With PW91, we obtain for SnZrGeSi3N8 (Pm) a mixing energy relative to Sn2GeSi3N8 and Zr2GeSi3N8 in the Pm structure of 7.049 meV atom⁻¹.